First-principles data

With DD-PBE0, we obtain for O vacancy in amorphous In–Ga–Zn–O with a cation ratio In:Ga:Zn of 5:1:6 (162-atom supercell, sample 7) (remark: a learned potential made the glass; not checked against measurements; corrected for the glass's own relaxation) a transition level below conduction band (+2/0, between each charge's most stable site) of -0.17 eV.

With HSE06 hybrid DFT, we obtain for O-vacancy defect near the interface of an amorphous HfO₂ film on amorphous InGaZn₄O₇ (0.2 Å into the amorphous HfO2 from interface 1, total charge 0, reaction: the O vacancy + H2 → 2 H on its cations) (remark: one path at one site in one model; not checked against measurements) a reaction energy (final less initial state) of -1.57 eV.

Calculations on a gain peak (mostly the O-H stretch of weakly hydrogen-bonded OH bonded to three Mg) in the infrared difference spectrum (after less before, reacting groups only, field normal to the surface, 20 cm-1 line width) of the step O-H* + MoO2Cl2 → O-MoO2Cl* + HCl on hydroxylated MgO(111), with 13.1 bridging OH per nm² (0.9 nm² cell) with r²SCAN+rVV10 (remark: such values missed their lab check in r2SCAN+rVV10; the product may have lower forms) yield a harmonic wavenumber of 3782 cm-1.

With RPBE-D3//r²SCAN+rVV10, we obtain for AlCl3 adsorbed on bare amorphous InGaZnO4 (coverage 0.86 per nm², intact) (remark: not checked against measurements; one small patch, and a learned potential made the glass) an adsorption energy (against half a free Al2Cl6 molecule) of -2.47 eV.

Calculations on TaHF₃⁻ formation by electron attachment to gas-phase TaH₂F₃ with loss of a neutral hydrogen atom with ωB97M-V//ωB97X-D3(BJ) (remark: not checked against measurements) yield a thermochemical threshold energy at 0 K of 1.54 eV.

Calculations on a free-standing (110) slab, 1.34 nm thick, of molybdenum (space group Im3̄m, No. 229) (6 ML, T = 300 K, I ∥ [001]) with PBEsol + non-self-consistent spin-orbit coupling on rescaled r²SCAN geometries (remark: not checked against measurements) yield a ballistic conductance per width (Fermi level shifted by -0.2 eV) of 23.3 G₀/nm, a ballistic conductance per width (Fermi level shifted by -0.1 eV) of 23.9 G₀/nm, a ballistic conductance per width (Fermi level shifted by +0.1 eV) of 25.6 G₀/nm and a ballistic conductance per width (Fermi level shifted by +0.2 eV) of 27.2 G₀/nm.

Calculations on a free-standing (111) slab of monoclinic (P21/c) Hf₀.₅Zr₀.₅O₂ with 3 cation layers (Hf/Zr alternating plane by plane, after adsorption of 4 H₂O per side per 49 Å² cell) with LDA on r²SCAN+rVV10 geometries (remark: the same calculation in r2SCAN+rVV10 missed its lab check) yield a surface energy (mean of both faces, relative to the crystal and free H2O at 0 K) of -0.53 J/m2 and an energy change from the bare film (per H2O taken up, negative if favorable) of -1.597 eV.

With r²SCAN+rVV10, we obtain for the reaction O-H* + Mo(NtBu)2(NMe2)2 → O-Mo(NtBu)(NHtBu)(NMe2)2* (Mo(NtBu)2(NMe2)2 = bis(tert-butylimido)bis(dimethylamido)molybdenum) on amorphous Al2O3 with 7.2 OH per nm² (2.22 nm² cell) (remark: this method missed its lab check on barriers; a lower path may exist; a proton moves first, over the path's highest saddle; one patch of a glass that a learned potential made; the slab has a lower form) a transition-state energy (relative to the separated reactants, after a proton's move) of -1.74 eV and a transition-state energy of a proton's move on adsorption (relative to the separated reactants) of -1.51 eV.

Calculations on a Mn dopant on a Si site in β-trisilicon tetranitride (charge +1, spin 1, about Cs symmetry, nucleus: Si with 4 N at 1.72 to 1.77 Å, 3.11 Å from the atom with the most spin, mean of 2 alike) with HSE06 hybrid DFT (remark: the isotropic part lacks core polarization) yield an isotropic ²⁹Si hyperfine coupling a of -6.19 MHz and an axial ²⁹Si hyperfine coupling b (A∥ = a + 2b) of -1.00 MHz.

Calculations on the gas-phase dissociative ionization e⁻ + AlMe3(NMe3) → AlMe3⁺ + NMe3 + 2 e⁻ with PBE0-D3(BJ)//ωB97X-D3(BJ) (remark: not checked against measurements) yield a thermochemical threshold energy at 0 K of 9.89 eV.

With r²SCAN+rVV10, we obtain for columnar-ordered In-substituted wurtzite AlN (In on 25% of cation sites, filled columns parallel to the c axis) (fully relaxed Al₃₆In₁₂N₄₈ supercell) a static permittivity perpendicular to c (at fixed strain) of 8.75 and a static permittivity along c (at fixed strain) of 10.15.

Calculations on a pair made of a C dopant on a B site and an O dopant on a N site in boron nitride (space group F4̄3m, No. 216) (net charge 0 e) with r2SCAN meta-GGA (remark: such values missed their lab check, which had only other elements) yield an initial-state B 1s binding-energy shift from the perfect crystal (mean over 3 atoms 2.0 Å from the defect's centre) of 0.55 eV and an initial-state B 1s binding-energy shift from the perfect crystal (mean over 3 atoms 3.2 Å from the defect's centre) of -0.20 eV.